Computed values

Compound, Case, Theory, Remark, Result
amorphous In-Zn-O with In:Zn = 1:5, "In atom (neighbours O at 2.13, 2.15, 2.17, 2.23, 2.32 and 2.36 Å; nearest metal Zn at 3.15 Å; 5.19 Å from the defect) at an O vacancy with one H 2.7 Å away (charge 0; as H on metal; the missing O was bonded to 1 In and 2 Zn; the metals nearest to the vacant site are In at 1.7 Å, Zn at 2.2 Å, Zn at 2.5 Å, Zn at 2.6 Å and Zn at 3.1 Å)", HSE06 on r²SCAN geometries, a learned potential made the glass; this form is never the stable one in HSE06, spin-up minus spin-down s-electron count in the atomic PAW sphere 0.000 electrons; p contribution to the atom's net spin in its projector augmented-wave (PAW) sphere 0.000 electrons; net spin of d character in the atom's projector augmented-wave sphere 0.001 electrons
amorphous 10:1:1 indium-gallium-zinc oxide, "O atom (neighbours Ga at 1.85 Å (which has 4 O), In at 2.05 Å (4 O), In at 2.46 Å (6 O); 3.06 Å from the defect) at an O vacancy (charge +1; the missing O was bonded to 3 In; nearest metals In at 2.2 Å, In at 2.3 Å, In at 2.8 Å, Zn at 3.6 Å and In at 3.7 Å)", LAK on r²SCAN geometries, a learned potential made the glass; it may ionize in a larger cell; this form is never the stable one in HSE06, spin-up minus spin-down s-electron count in the atomic PAW sphere 0.005 electrons; p contribution to the atom's net spin in its projector augmented-wave (PAW) sphere 0.056 electrons
amorphous Ga-Zn-O with Ga:Zn = 1:1, "O atom (neighbours Ga at 1.85 Å (which has 3 O), Ga at 1.87 Å (4 O), Zn at 1.94 Å (4 O); 2.4 Å from the defect) at an O vacancy with one H 3.2 Å away (charge 0; as H on metal; the missing O was bonded to 2 Ga and 1 Zn; the metals nearest to the vacant site are Ga at 1.6 Å, Zn at 1.7 Å, Zn at 2.6 Å, Ga at 3.1 Å and Ga at 3.2 Å)", LAK on r²SCAN geometries, a learned potential made the glass; this form is never the stable one in HSE06, spin-up minus spin-down s-electron count in the atomic PAW sphere 0.002 electrons; p contribution to the atom's net spin in its projector augmented-wave (PAW) sphere 0.039 electrons
InGaZnO4 in a low-density amorphous state at 5.24 g/cm³, "O atom (neighbours Zn at 1.98 Å (which has 4 O), Zn at 1.99 Å (4 O), In at 2.20 Å (3 O), In at 2.30 Å (6 O); 5.43 Å from the defect) at an O vacancy holding one H (charge 0; as H on metal; the missing O was bonded to 2 Ga and 1 Zn; nearest metals Zn at 1.8 Å, Ga at 2.0 Å, Ga at 2.8 Å, Ga at 3.7 Å and Ga at 4.0 Å)", r2SCAN meta-GGA, a learned potential made the glass; this form is never the stable one in HSE06, spin-up minus spin-down s-electron count in the atomic PAW sphere 0.008 electrons; p contribution to the atom's net spin in its projector augmented-wave (PAW) sphere 0.055 electrons
amorphous Ga-Zn oxide (Ga:Zn = 2:1), "Ga atom (neighbours O at 1.80, 1.81, 1.90 and 1.96 Å; nearest metal Zn at 2.89 Å; 4.81 Å from the defect) at an O vacancy (charge +1; the missing O was bonded to 2 Ga and 1 Zn; nearest metals Ga at 1.7 Å, Zn at 2.3 Å, Ga at 3.1 Å, Ga at 3.3 Å and Ga at 3.4 Å)", r2SCAN meta-GGA, a learned potential made the glass; it may ionize in a larger cell; this form is never the stable one in HSE06, spin-up minus spin-down s-electron count in the atomic PAW sphere 0.003 electrons; p contribution to the atom's net spin in its projector augmented-wave (PAW) sphere 0.001 electrons; net spin of d character in the atom's projector augmented-wave sphere 0.000 electrons
a-Ga2O3, "H atom (neighbours Ga at 1.54 Å (which has 3 O), Ga at 1.93 Å (4 O); nearest O at 2.38 and 2.50 Å) at an O vacancy with one H 2.9 Å away (charge 0; as H on metal; the missing O was bonded to 3 Ga; the metals nearest to the vacant site are Ga at 1.4 Å, Ga at 1.8 Å, Ga at 2.6 Å, Ga at 3.4 Å and Ga at 3.5 Å)", r2SCAN meta-GGA, a learned potential made the glass; this form is never the stable one in HSE06, spin-up minus spin-down s-electron count in the atomic PAW sphere 0.001 electrons
amorphous In-Ga-Zn oxide (In:Ga:Zn = 2:3:1), "H atom (neighbours Zn at 1.72 Å (which has 4 O), In at 1.93 Å (3 O); nearest O at 2.43 and 2.47 Å) at an O vacancy holding one H (charge 0; as H on metal; the missing O was bonded to 2 In, 1 Ga and 1 Zn; nearest metals In at 2.0 Å, Zn at 2.2 Å, Ga at 2.4 Å, In at 2.9 Å and Ga at 3.5 Å)", r2SCAN meta-GGA, a learned potential made the glass; it may ionize in a larger cell; this form is never the stable one in HSE06, spin-up minus spin-down s-electron count in the atomic PAW sphere 0.029 electrons
amorphous 5:1:3 indium-gallium-zinc oxide, "In atom (neighbours O at 2.13, 2.18, 2.19, 2.20 and 2.60 Å; nearest metal Zn at 3.06 Å; 2.04 Å from the defect) with the most spin in its sphere at an O vacancy with one H 2.4 Å away (charge 0; as H on metal; the missing O was bonded to 2 In, 1 Ga and 1 Zn; the metals nearest to the vacant site are In at 2.0 Å, In at 2.0 Å, In at 2.6 Å, In at 3.3 Å and Ga at 3.5 Å)", LAK on r²SCAN geometries, a learned potential made the glass; the structure isn't a minimum in HSE06; it may ionize in a larger cell; this form is never the stable one in HSE06, spin-up minus spin-down s-electron count in the atomic PAW sphere 0.098 electrons; p contribution to the atom's net spin in its projector augmented-wave (PAW) sphere 0.050 electrons; net spin of d character in the atom's projector augmented-wave sphere 0.005 electrons
amorphous 2:1:2 indium-gallium-zinc oxide, "Zn atom (neighbours O at 1.87, 1.95, 1.98 and 1.99 Å; nearest metal Zn at 2.59 Å; 2.16 Å from the defect) at an O vacancy with one H 3.8 Å away (charge 0; as H on metal; the missing O was bonded to 2 In and 1 Zn; the metals nearest to the vacant site are Zn at 1.6 Å, Ga at 1.8 Å, Zn at 2.2 Å, Zn at 3.1 Å and In at 3.1 Å)", HSE06 on r²SCAN geometries, a learned potential made the glass; this form is never the stable one in HSE06, spin-up minus spin-down s-electron count in the atomic PAW sphere -0.002 electrons; p contribution to the atom's net spin in its projector augmented-wave (PAW) sphere -0.003 electrons; net spin of d character in the atom's projector augmented-wave sphere 0.003 electrons
amorphous In-Zn-O with In:Zn = 1:2, "Zn atom (neighbours O at 1.87 and 1.90 Å; nearest metal Zn at 2.64 Å; 2.28 Å from the defect) with the most spin in its sphere at an O vacancy holding one H (charge 0; as H on metal; the missing O was bonded to 1 In and 3 Zn; nearest metals Zn at 2.0 Å, Zn at 2.3 Å, Zn at 2.3 Å, In at 2.4 Å and Zn at 2.7 Å)", LAK on r²SCAN geometries, a learned potential made the glass; it may ionize in a larger cell; this form is never the stable one in HSE06, spin-up minus spin-down s-electron count in the atomic PAW sphere 0.069 electrons; p contribution to the atom's net spin in its projector augmented-wave (PAW) sphere 0.061 electrons; net spin of d character in the atom's projector augmented-wave sphere 0.013 electrons
amorphous Ga-Zn-O with Ga:Zn = 5:1, "H atom (no metal; nearest O at 2.75 and 2.83 Å; H at 0.746 Å) at an O vacancy with two H 2.3 and 2.4 Å away (charge +1; as H2; the missing O was bonded to 3 Ga; the metals nearest to the vacant site are Ga at 1.7 Å, Ga at 2.6 Å, Ga at 2.8 Å, Ga at 2.9 Å and Ga at 3.4 Å)", r2SCAN meta-GGA, a learned potential made the glass; this form is never the stable one in HSE06, spin-up minus spin-down s-electron count in the atomic PAW sphere 0.001 electrons
amorphous In-Ga-Zn oxide (In:Ga:Zn = 4:1:1), "In atom (neighbours O at 2.04, 2.06, 2.20, 2.25, 2.43 and 2.45 Å; nearest metal Zn at 2.94 Å; 5.48 Å from the defect) at an O vacancy with one H 4.0 Å away (charge 0; as H on metal; the missing O was bonded to 3 In and 1 Ga; the metals nearest to the vacant site are In at 1.8 Å, In at 1.9 Å, In at 2.5 Å, In at 3.3 Å and In at 3.4 Å)", r2SCAN meta-GGA, a learned potential made the glass; it may ionize in a larger cell; this form is never the stable one in HSE06, spin-up minus spin-down s-electron count in the atomic PAW sphere 0.002 electrons; p contribution to the atom's net spin in its projector augmented-wave (PAW) sphere 0.001 electrons; net spin of d character in the atom's projector augmented-wave sphere 0.001 electrons
amorphous 2:1:1 indium-gallium-zinc oxide, "In atom (neighbours O at 2.08, 2.15, 2.18, 2.18, 2.22 and 2.30 Å; nearest metal Zn at 2.93 Å; 4.99 Å from the defect) at an O vacancy holding one H (charge 0; as H on metal; the missing O was bonded to 2 In and 1 Ga; nearest metals In at 1.7 Å, Ga at 2.0 Å, In at 2.2 Å, Zn at 3.8 Å and In at 3.9 Å)", LAK on r²SCAN geometries, a learned potential made the glass; it may ionize in a larger cell; this form is never the stable one in HSE06, spin-up minus spin-down s-electron count in the atomic PAW sphere 0.001 electrons; p contribution to the atom's net spin in its projector augmented-wave (PAW) sphere 0.000 electrons; net spin of d character in the atom's projector augmented-wave sphere 0.000 electrons
amorphous In-Ga-Zn oxide (In:Ga:Zn = 3:2:1), "H atom (neighbours Ga at 1.57 Å (which has 3 O), Zn at 1.95 Å (4 O); nearest O at 2.36 and 2.57 Å) at an O vacancy with one H 3.3 Å away (charge 0; as H on metal; the missing O was bonded to 1 Ga and 3 Zn; the metals nearest to the vacant site are Ga at 1.7 Å, In at 1.9 Å, Zn at 2.2 Å, Ga at 3.3 Å and In at 3.8 Å)", LAK on r²SCAN geometries, a learned potential made the glass; this form is never the stable one in HSE06, spin-up minus spin-down s-electron count in the atomic PAW sphere 0.002 electrons
amorphous Ga-Zn oxide (Ga:Zn = 1:5), "Ga atom (neighbours O at 1.82, 1.83 and 1.85 Å; nearest metal Zn at 2.68 Å; 2.71 Å from the defect) at an O vacancy holding one H (charge 0; as H on metal; the missing O was bonded to 1 Ga and 2 Zn; nearest metals Zn at 1.8 Å, Zn at 2.1 Å, Zn at 2.7 Å, Ga at 2.7 Å and Zn at 2.8 Å)", LAK on r²SCAN geometries, a learned potential made the glass; this form is never the stable one in HSE06, spin-up minus spin-down s-electron count in the atomic PAW sphere 0.043 electrons; p contribution to the atom's net spin in its projector augmented-wave (PAW) sphere 0.064 electrons; net spin of d character in the atom's projector augmented-wave sphere 0.022 electrons
amorphous 1:3:2 indium-gallium-zinc oxide, "O atom (neighbours Ga at 2.01 Å (which has 5 O), Zn at 2.04 Å (4 O), In at 2.20 Å (4 O), In at 2.20 Å (5 O); 3.93 Å from the defect) at an O vacancy holding one H (charge 0; as H on metal; the missing O was bonded to 1 In and 2 Ga; nearest metals Ga at 1.8 Å, Ga at 2.0 Å, In at 2.4 Å, Zn at 3.3 Å and In at 3.6 Å)", LAK on r²SCAN geometries, a learned potential made the glass; this form is never the stable one in HSE06, spin-up minus spin-down s-electron count in the atomic PAW sphere 0.013 electrons; p contribution to the atom's net spin in its projector augmented-wave (PAW) sphere 0.103 electrons